| Compound | Space group | Case | Method | Calculated band gap [eV] | measured |
|---|---|---|---|---|---|
| gamma-InSe | - | uniaxial strain ε = -1% along [1-100] | evGW@r2SCAN | 1.62 | unstrained InSe (rhombohedral, R3m): band gap 1.32 eV (indirect) |
| C2Si3 | Cm | - | HSE | 0.00 | - |